DFT results

We ran PBEsol on CdZrO3 (space group R-3) and found that its enthalpy of formation is -2.51 eV/atom.
When CaPbCl4 (space group C2/m) is calculated with LDA (remark: doubtful: it includes the strain energy of another functional's geometry), the enthalpy of formation is -1.92 eV/atom.
We ran PET-OMat-S (machine-learned potential) on IrCo4Ni2 (space group R3m) and found that its enthalpy of formation is 0.06 eV/atom.
When Al4B3As7 (space group R3m) is calculated with PET-OMAD-S (machine-learned potential), the enthalpy of formation is -0.03 eV/atom.
When WRh2Al (space group P4/mmm) is calculated with vdW-DF-cx (remark: doubtful: it includes the strain energy of another functional's geometry), the enthalpy of formation is -0.60 eV/atom.
We ran r2SCAN on Y3PSb2 (space group P-3m1) and found that its enthalpy of formation is -1.54 eV/atom.
When TlAgMnSnCl6 (space group R3) is calculated with PBEsol, the enthalpy of formation is -0.88 eV/atom.
We ran PET-OMat-S (machine-learned potential) on Ag2HgGeS2Te2 (space group Aem2) and found that its enthalpy of formation is -0.15 eV/atom.